Compound	Space group	Theory	Result
Ca2Cu5Al5	Pmmm	r2SCAN	optical reflectivity R at 450 nm 57 %; optical reflectivity R at 550 nm 58 %; optical reflectivity R at 633 nm 55 %; optical reflectivity R at 650 nm 54 %
TaCo$_4$Al$_5$	P4/mmm, No. 123	r2SCAN	ρ × λ (worst axis) 20.4 ×10⁻¹⁶ Ω m²
PdTa$_3$S$_6$	P6$_3$/mcm, No. 193	HSE06	computed band gap 0.0 eV
BiGa(SeO3)3	P212121	HSE06	computed band gap 5.1 eV